Calculated properties

crystal  case  method  remark  NQCC C_Q for Ga-71 [MHz]  EFG tensor asymmetry
amorphous In-Ga-O with In:Ga = 2:1  Ga atom (bonded to 5 O; 3.87 Å from the defect) at an O vacancy (charge 0; the missing O was bonded to 4 In; nearest metals In at 1.6 Å, In at 2.2 Å, In at 2.2 Å, In at 2.6 Å and In at 3.6 Å)  r²SCAN  such values missed their lab check; a learned potential made the glass  14.9  0.50